DFT results

Task: estimate the rev-vdW-DF2 result for CH4 adsorbed on the silicon-terminated (112) face of tetragonal MoSi2 already covered with 14.5 oxygen atoms per square nanometer (supercell area of 1.24 nm²) (remark: this method missed its lab check on clean surfaces; the surface itself rearranges; the layer has a lower arrangement that the search missed; may include a further rebuilding of the surface).
Answer: adsorption energy E_ads (negative = bound) -0.19 eV and shift in adsorption energy vs. the clean surface (positive if weaker) -0.05 eV

Task: estimate the DD-r²SCAN result for niobium on the gallium site (Nb_{Ga}) in monoclinic Ga2O3 (lowest-energy structure taken separately for each charge) (remark: not checked against measurements).
Answer: ε(+2/+1) − Ev 3.63 eV, shift per unit pressure of the (+2/+1) defect level measured from the valence band edge, ET − EV 3 meV/GPa and pressure coefficient of the (+2/+1) transition level relative to the conduction band, as depth below the CBM 42 meV/GPa

Q: What does DFT (PBEsol) give for YRu2Si2 [#139] (remark: not checked against measurements)?
A: The resistivity–mean free path product for transport along a, constant-λ approximation is 15.3 ×10⁻¹⁶ Ω m², the ρ₀λ product along c (constant mean free path approximation) is 9.13 ×10⁻¹⁶ Ω m² and the direction-averaged ρ₀λ product (constant mean free path approximation) is 12.5 ×10⁻¹⁶ Ω m².

Q: What does B2GP-PLYP-D3(BJ)//ωB97X-D3(BJ) give for the gas-phase dissociative electron attachment e⁻ + Fe(CO)3(NCMe) → Fe(CO)2(NCMe)⁻ + CO (NCMe: acetonitrile) (remark: not checked against measurements; the double hybrid and the other functionals disagree; spin-contaminated)?
A: The thermodynamic energy threshold E_thr at 0 K is 1.28 eV.

Task: estimate the B2GP-PLYP-D3(BJ)//ωB97X-D3(BJ) result for the gas-phase dissociative electron attachment e⁻ + SeMe(vinyl) → SeMe⁻ + C2H3 (remark: not checked against measurements).
Answer: thermodynamic energy threshold E_thr at 0 K 1.45 eV

Task: estimate the r²SCAN-D4//ωB97X-D3(BJ) result for the gas-phase dissociative electron attachment e⁻ + W(iPr)Cl5 → WCl5 + iPr⁻ (remark: not checked against measurements).
Answer: thermodynamic energy threshold E_thr at 0 K 1.19 eV

Task: estimate the LDA on rescaled PBEsol geometries result for the (5 4 -1) facet of Ta [#229] (off-cut from (110), not reconstructed) (remark: not checked against measurements).
Answer: E_vac − EF 4.64 eV

Task: estimate the HSE06 on r²SCAN geometries result for an O atom (bonded to 3 Zn; 3.04 Å from the defect) at an O vacancy (charge +2; the missing O was bonded to 2 Ga and 2 Zn; nearest metals Zn at 2.4 Å, Ga at 2.4 Å, Zn at 2.5 Å, Ga at 3.0 Å and Zn at 3.1 Å) in amorphous In-Ga-Zn oxide (In:Ga:Zn = 1:3:6) (remark: such values missed their lab check; a learned potential made the glass).
Answer: C_Q(¹⁷O) 5.22 MHz

Q: What does HSE06 hybrid DFT give for zirconium in an interstitial position (Zr_{i}) in α-quartz SiO2 (in the lowest-energy configuration along its migration path) (remark: the supercell may bias an open shell's anisotropy; not checked against measurements)?
A: The lowest eigenvalue of the elastic dipole tensor in charge state +2, with the Fermi level at the VBM (positive for lattice expansion) is -0.7 eV, the middle of the three eigenvalues of the elastic dipole P, charge state q = +2, Fermi level pinned at the VBM, P > 0 for expansion is -0.5 eV and the most positive principal value of the elastic dipole tensor for charge state +2, Fermi level pinned at the VBM (positive for an expansive defect) is 5.7 eV.

Q: What does HSE06 on r²SCAN geometries give for an In atom (bonded to 4 O and 1 H; to 5 O without the defect; 1.99 Å from the defect) at an O vacancy holding two H (charge +2; as one H on metal and a hydroxyl; the missing O was bonded to 2 In, 1 Ga and 1 Zn; nearest metals Ga at 1.7 Å, In at 2.2 Å, Zn at 2.6 Å, In at 2.7 Å and Ga at 3.7 Å) in amorphous mixed oxide of indium, gallium and zinc in the atomic proportions 1:3:2 (remark: such values missed their lab check, which had only other elements; a learned potential made the glass)?
A: The QCC C_Q for In-115 is -326 MHz.

Q: What does r2SCAN meta-GGA give for an H atom (of a hydroxyl; nearest O at 0.988 and 1.82 Å; its O has In at 2.17 Å (which has 6 O), In at 2.26 Å (5 O), In at 2.46 Å (6 O)) at interstitial H (charge -1; as a hydroxyl; nearest metals Zn at 2.5 Å, In at 2.6 Å, In at 2.6 Å, Zn at 2.9 Å and Ga at 3.0 Å) in amorphous mixed oxide of indium, gallium and zinc in the atomic proportions 2:2:1 (remark: such values missed their lab check, which had only other elements; a learned potential made the glass; metals trap two of the electrons, and in HSE06 such forms are almost never as stable as charge +1; includes a lasting rearrangement of the glass)?
A: The ²H quadrupole coupling constant C_Q is 0.229 MHz and the asymmetry ηQ of the quadrupole coupling tensor is 0.05.

Task: estimate the r²SCAN+rVV10 result for a surface W atom (bonded to 10 W, and to F of the adsorbate; 0.1 Å above the adsorbate-free surface's top heavy atom; one of 2 alike) beside adsorbed atomic F on clean W(110) (surface coverage 0.88 nm⁻²).
Answer: minimum bond distance r_min(W–W) 2.70 Å, longest W–W bond length 3.21 Å and W(surface)-F(adsorbate) bond distance 2.13 Å

Q: What does CCSD(T)//ωB97X-D3(BJ) give for the gas-phase dissociative electron attachment e⁻ + B(NMe2)2 → B(NMe2) + NMe2⁻ (remark: not checked against measurements)?
A: The thermodynamic energy threshold E_thr at 0 K is 2.71 eV.

Task: estimate the r²SCAN-D4/SMD//B3LYP-D4 with no outer waters and a literature proton hydration energy result for the acid dissociation [Co(C2O4)(H2O)4] ⇌ [Co(C2O4)(OH)(H2O)3]⁻ + H⁺ in water (ligand, in any protonation state: oxalate) (remark: the same calculation in ωB97M-V/SMD missed its lab check; the method's mean absolute error on like measurements is 4.0 log units).
Answer: dissociation constant (pKa, 25 °C) 11.1

Q: What does ωB97M-V//ωB97X-D3(BJ) give for the reactant complex (RC) for TaF5 + CH3CH(CH3)OH → Ta(CH3CH(CH3)O)F4 + HF (protolysis, gas phase) (S = 0) (remark: not checked against measurements)?
A: The enthalpy minus the summed enthalpies of the isolated reactants, all at 298 K is -116.8 kJ/mol.

Task: estimate the r²SCAN-D4//ωB97X-D3(BJ) result for gaseous SiMe2(nPr) (name: dimethyl(propyl)silicon) (remark: this method's mean absolute error is over its lab check's limit).
Answer: EA (adiabatic) 0.79 eV

Task: estimate the B2GP-PLYP-D3(BJ)//ωB97X-D3(BJ) result for the gas-phase dissociative electron attachment e⁻ + PCl2(NHtBu) → PCl(NHtBu) + Cl⁻ (remark: not checked against measurements).
Answer: thermodynamic energy threshold E_thr at 0 K -0.11 eV

Q: What does r²SCAN+rVV10 give for Nb-for-Zr substitution in a freestanding 1T-phase ZrS2 monolayer (remark: not checked against measurements)?
A: The formation energy when neutral (from bcc Nb and hcp Zr) is 2.40 eV.

Task: estimate the HSE06 on r²SCAN geometries result for an O atom (bonded to 4 Zn; 3.42 Å from the defect) at an O vacancy (charge 0; the missing O was bonded to 1 In, 1 Ga and 2 Zn; nearest metals Ga at 1.5 Å, Zn at 1.8 Å, In at 2.3 Å, Zn at 2.6 Å and Ga at 3.4 Å) in amorphous InGaZnO4 (cooled at 270 K/ps) (remark: such values missed their lab check; a learned potential made the glass; the structure isn't a minimum in HSE06; includes a lasting rearrangement of the glass).
Answer: C_Q(¹⁷O) -2.03 MHz

Task: estimate the RPBE ΔSCF on r²SCAN+rVV10 geometries result for a Cl atom (bonded to Mo, and to 2 Ru of the surface; one of 2 alike) of intact adsorbed MoCl5 on clean Ru(0001) (surface coverage 0.99 nm⁻²) (remark: not checked against measurements).
Answer: Cl 2p3/2 BE shift (after adding the work function of the surface without adsorbates, reference: Cl attached to H in HCl vapor) -3.65 eV

Task: estimate the PBE0-D3(BJ) on r²SCAN+rVV10 geometries result for one triplet O2 molecule in amorphous SiCN:H with a hydrogen content of 39 at.% (simulation cell Si36N22C28H54) (single-cell bottleneck, center-to-nearest-atom distance 2.04 Å in the pristine glass, closest approach 2.20 Å between O and H) (remark: not checked against measurements; the glass is a bond-switching model; the search can miss sites where the gas takes an electron or reacts).
Answer: energy barrier for permeation from the gas phase to the highest saddle point on the most favourable path through the glass 0.32 eV and energy barrier for diffusion along the easiest path through the glass (highest point minus lowest-energy site) 0.44 eV

Task: estimate the DLPNO-CCSD(T)/CBS//B3LYP-D4 plus ωB97M-V/SMD solvation result for aqueous-phase scission of the germanium–silicon bond in Ge(SiH3)(OH)2-SiH3 (a molecular model for SiGe) by the HF2⁻ ion (with 3 extra explicit water molecules and 1 M etchant, via an associative route) (remark: this method missed its lab check).
Answer: reactant-complex free energy at 25 °C, referenced to the free reactants 20.0 kJ/mol, free energy of the Ge–F bond-forming transition state TS1 relative to the isolated reactants at 25 °C 51.5 kJ/mol, relative free energy ΔG of the adduct IM1 at 25 °C (separated reactants taken as zero) 36.4 kJ/mol, G_rel(TS2) at 25 °C (Ge–Si bond rupture, isolated reactants = 0) 147.1 kJ/mol, Gibbs energy of the 2nd intermediate with respect to the infinitely separated reactants at 25 °C (bond ruptured, new group attached to the centre) 137.1 kJ/mol and Gibbs energy ΔG of transition state 3 (hydrogen transfer step) with respect to infinitely separated reactants at 25 °C 137.4 kJ/mol

Q: What does DFT (PBEsol) give for the Zr vacancy on Si-terminated C49 ZrSi2(130) (ideal cut, lowest-energy termination) (remark: not checked against measurements; its lowest form is Si vacancy plus Zr vacancy plus Si adatom; a lower form of the defect may exist; this ideal face wouldn't be stable in equilibrium)?
A: The effective formation energy for the stoichiometric composition of the bulk at 300 °C, relative to that bulk is 0.46 eV.

Task: estimate the PBEsol ΔSCF on r²SCAN+rVV10 geometries result for a surface Si atom (bonded to 4 Ni and Si, and to C of the adsorbate; 0.2 Å above the adsorbate-free surface's top heavy atom; one of 2 alike) beside reacted InMe3 (split into CH3In (on Ni and Si) and 2 × CH3 (on Si)) on bare Pnma-NiSi(010) (shortest cell edge along b) (surface coverage 0.89 nm⁻²) (remark: its lab check passed, but had no case like this; the thin slab distorts; the surface is metastable, as it has a lower form; other products may be lower).
Answer: silicon 2p3/2 electron binding energy below the Fermi level after calibration against a single experimental peak 99.40 eV and Si 2p3/2 binding energy shift relative to the substrate peak -0.36 eV

Q: What does ωB97X-D3(BJ) give for the transition state of the gas-phase reaction Si(CH3)3(NHSi(CH3)3) + Si(OH)(NH2)3 → Si(CH3)3(OSi(NH2)3) + Si(CH3)3(NH2) (singlet path; second reactant: a molecular model of a silanol on nitride; surface modeled: silicon nitride)?
A: The breaking Si–N bond length is 1.88 Å, the Mayer bond order of the scissile silicon–nitrogen bond is 0.79, the breaking H–O bond length is 1.50 Å, the Mayer bond order of the scissile hydrogen–oxygen bond is 0.18, the distance between the Si and O atoms of the bond being made is 2.26 Å and the Mayer bond order of the forming Si-O bond is 0.35.

Q: What does DD-r²SCAN give for cobalt on the silicon site (Co_{Si}) in 4H-SiC (at the h site of Si, total magnetic moment 4 μ_B for q = -1 and 3 μ_B for q = -2) (remark: the spin is unsure; such barriers missed their lab check, and real ones can be far lower)?
A: The classical electron trapping barrier from configuration-coordinate potential energy curves, defect charge -1 before capture is 1.52 eV and the Marcus barrier for electron capture in charge state -1 is 1.40 eV.

Task: estimate the ωB97M-V//ωB97X-D3(BJ) result for the gas-phase dissociative electron attachment e⁻ + SnCl3(StBu) → SnCl3⁻ + StBu (remark: not checked against measurements).
Answer: thermodynamic energy threshold E_thr at 0 K -1.23 eV

Task: estimate the r²SCAN+rVV10 result for a C atom (bonded to H, 2 C and Hf; one of 5 alike) of intact adsorbed HfCp(NMe2)3 on clean Cu(111) (surface coverage 0.67 nm⁻²).
Answer: bond length d(C-H) 1.08 Å, minimum bond distance r_min(C–C) 1.41 Å, longest C–C bond length 1.42 Å, bond length d(C-Hf) 2.55 Å and Δz above the uppermost heavy atom of the adsorbate-free surface 5.3 Å

Q: What does r²SCAN-D4//ωB97X-D3(BJ) give for the gas-phase abstraction pathway from SiH(CH3)3 + OH to SiH(CH2)(CH3)2 + H2O (remark: the same calculation in ωB97M-V missed its lab check on activation energies)?
A: The enthalpic barrier at 298 K from infinitely separated reactants along the doublet reaction path is -25.3 kJ/mol.

Q: What does r²SCAN-D4/SMD//B3LYP-D4 give for the aqueous cleavage of the Ge-O bond of Ge(OH)F2-OGe(OH)3 (a cluster model of GeO2) by water (3 further explicit waters, in pure water, associative path) (remark: this method missed its lab check)?
A: The reactant-complex free energy at 25 °C, referenced to the free reactants is -3.6 kJ/mol, the free energy of the Ge–O bond-forming transition state TS1 relative to the isolated reactants at 25 °C is 4.0 kJ/mol, the relative free energy ΔG of the adduct IM1 at 25 °C (separated reactants taken as zero) is -17.1 kJ/mol, the ΔG(separated reactants → transition state 2) for forming the Ge–O bond at 25 °C is -7.5 kJ/mol, the ΔG of the second intermediate vs. separated reactants (adduct, 25 °C) is -23.5 kJ/mol and the Gibbs energy of the third reaction intermediate (adduct) minus the summed Gibbs energies of the individual reactants at 25 °C is -8.0 kJ/mol.

Task: estimate the LAK ΔSCF on r²SCAN geometries result for an O atom (bonded to 1 Ti at 1.87 Å and 2 Hf at 2.18 to 2.20 Å; 2.8 Å from the defect's centre; 2.1 Å into the amorphous HfO2 from the electrode's outer plane) at Cl on N's site (in the electrode's outer plane) in a stack of amorphous HfO2 between TiN(001) electrodes with 5.2 more O per nm² (remark: atoms' shifts narrowly missed their lab check; one small model of the interface; the stack has a lower, rebuilt form; includes a wider rearrangement of the stack; atoms move off their sites; the shift's zero is unsure by a few tenths of an eV).
Answer: O 1s binding energy shift with respect to the average in defect-free amorphous HfO2 at 3–5.5 Å from the metal 0.20 eV

Task: estimate the DD-RSH-CAM result for arsenic in an interstitial position (As_{i}) in beta-Si3N4 (remark: a lower state may be missing; a further charge may be stable; this method missed its lab check).
Answer: lowest stable charge state -3 e